[PBEsol] YZn3, slab model of the (001) surface, thickness ≈ 10 Å, Li substituted for the outermost Zn: computed electronic band gap = 0.00 eV
[PBEsol] IrB3 in P-6m2, (11-20) surface plane, 5.8 Å thick: specific surface energy = 2.19 J/m²
[r2SCAN] GaVCGe, two-dimensional crystal (remark: doubtful): E_vac − EF = 4.12 eV
[r2SCAN] Sr3Ca15Bi2Te16 in P1, close pair: minimum distance between the two bismuth atoms = 3.246 Å
[HSE06] Li2Ti3O7 in P21/m, substitutional tantalum impurity at the titanium site (site 3 of 3), 1 out of 12: computed largest energy gap near the Fermi level = 4.403 eV, computed energy gap between occupied and unoccupied states = 0.000 eV
[PBEsol] KTiS2 in R3m, (11-20) surface plane, 5.3 Å thick: E_vac − EF = 3.08 eV
[r2SCAN] Ge9C in R3m: lattice parameter along the a axis = 3.883 Å, length of lattice vector c = 47.58 Å
[HSE06+D3] YHBrI in P-3m1, two-dimensional crystal, 3L: computed electronic band gap = 4.18 eV
[PBEsol+U] NpSeO5, two-dimensional crystal: E_vac − E_VBM = 7.26 eV
[r2SCAN] NbVSb4 in Cm: shortest interatomic distance = 2.738 Å
[SCAN+rVV10] Ga6Al3As5TeSb3 in P3, far pair (remark: doubtful: it includes the strain energy of another functional's geometry): binding energy Eb of the defect pair (negative for attraction) = -0.014 eV
[r2SCAN] Zr2V3Ir in R-3m, substitutional platinum impurity at the iridium site, with 25% platinum (remark: doubtful: the average over energy may be far from the value at the Fermi level itself, and can even change the other way): DOS near EF (about ±0.4 eV) = 0.793 states/eV per atom
[r²SCAN+SOC] V4InC2Sb in P-6m2, (11-20) surface, 4.6 Å film: E_vac − EF = 4.26 eV
[vdW-DF-cx] Mg3Sc3CuGe2 in P-62m (remark: doubtful: it includes the strain energy of another functional's geometry): ΔEf = -0.53 eV/atom
[LDA] Ba2GaSnAs in P21/m, (100) surface plane, 15.0 Å thick: E_vac − EF = 2.59 eV
[r²SCAN+rVV10] Hf2CrN3 in Immm, (001) surface plane, 18.4 Å thick: E_vac − EF = 3.88 eV
[HSE06] ordered In0.25Ga0.75Sb0.25As0.75 in Pmm2 (remark: doubtful: two programs disagree under PBEsol): length of lattice vector c = 11.83 Å
[TASK] MoO2 in Fm-3m, (111) surface, 8.5 Å film: magnetic moment = 0.67 μ_B/atom
[PBEsol] Rh3CoGa4 in P4/mmm: average volume per atom = 13.0 A^3/atom
[B3LYP] CdHgZn5Te7 in R3m, neutral antisite mercury on the zinc sublattice (site 1 of 5), 42 atoms/cell: computed largest energy gap near the Fermi level = 1.501 eV, computed energy gap between occupied and unoccupied states = 1.501 eV
[HSE06] MgMoRh2 in P4/mmm, neutral antisite rhodium on the molybdenum sublattice, 32-site supercell, all Δμ = 0 relative to the elemental phases (remark: doubtful: it includes the strain energy of another functional's geometry): formation energy E_f = -0.06 eV
[r²SCAN+D3(BJ)] scheelite CaWO4, substitutional magnesium impurity at the tungsten site, 1 out of 8: total spin moment per cell = 4 Bohr magnetons, largest local spin magnetic moment μ_spin = 0.803 Bohr magnetons
[r2SCAN] Sr3Cu2Sn4 in C2/m, (110) surface, 8.5 Å film: DOS near EF (about ±0.2 eV) = 0.616 states/eV per atom
[HSE06] palmierite-type Ba3Nb2O8 in R-3m, substitutional hafnium impurity at the barium site (4-fold site), 1 out of 6: computed largest energy gap near the Fermi level = 3.395 eV, computed energy gap between occupied and unoccupied states = 0.647 eV, total spin moment per cell = 1.998 Bohr magnetons, largest local spin magnetic moment μ_spin = 1.315 Bohr magnetons
[PBEsol+DMFT] YCu2O4 in I41/a, Zr substituting for Y, 1 in 4: maximum dynamically screened moment of a d shell in the paramagnetic state = 0.487 Bohr magnetons, largest instantaneous d-shell moment m_inst = 0.886 Bohr magnetons
[BEEF-vdW] Zr2RhCo in Cmcm: ΔEf = -0.54 eV/atom
[r²SCAN+rVV10] In2SnO5 in Cmcm, (001) surface plane, 10.5 Å thick: computed electronic band gap = 1.98 eV
[MS0] Ga3Al3P5As in P2, substitutional zinc impurity at the aluminum site (next to 1 As and 3 P), 1 out of 6 (remark: doubtful: it includes the strain energy of another functional's geometry): substitutional energy = 1.93 eV
[r2SCAN] Zr8Ni in I4/mmm: DOS near EF (about ±0.4 eV) = 1.386 states/eV per atom
[PBEsol] YNi2Sb2, slab model of the (100) surface, approximately 9 Å thick, indexed in the ordered unit cell, with Cu on the outermost Ni sites: mean nearest-neighbor separation = 2.574 Å, thickness excluding van der Waals radii = 7.381 Å, distance from a substituted site to the nearest host atom in the film = 2.575 Å
[PET-OMat-S (machine-learned potential)] In4N2PSb in Amm2, Sn substituting for Sb, 1 in 4: substitutional energy = -0.01 eV
[HSE06+D3(BJ)] Au2SbF8 in C2/m, two-dimensional crystal, 2L (remark: doubtful: the k-mesh, or the interpolation on it, may be too coarse): DOS near EF (about ±0.2 eV) = 0.030 states/eV per atom